Computed values

According to r2SCAN+rVV10, the reaction [S]* + HfCpCl3 → Cl* + [S]Hf(C5H5)Cl2* (HfCpCl3 = trichloro(cyclopentadienyl)hafnium) at a full inhibitor layer of butanethiol (bound by BuSH → C4H9* + S* + ½ H2; 2.7 per nm²) on bare tungsten(110) (1.48 nm² cell) (remark: an unconfirmed saddle) has a Bader net atomic charge of the reacting W at the saddle point of 0.26 e, a Bader net atomic charge of the reacting S at the saddle point of -1.03 e, a Bader net atomic charge of the reacting Hf at the saddle point of 2.29 e and a Bader net atomic charge of the reacting Cl at the saddle point of -0.67 e.